Calculated properties

formula; system; functional; magnitude of the molecular dipole [D]; mean bond length ⟨d(Eu–O)⟩ [Å]; mean bond length ⟨d(Eu–B)⟩ [Å]
gaseous Eu(C2H12B2N)3(thf) (C2H12B2N has SMILES [BH3-][N+]([BH3-])(C)C); from the crystal with space group Pca21, 8 formula units per primitive cell, an ordered model of a disordered crystal; rev-vdW-DF2; 4.23; 2.501; 2.810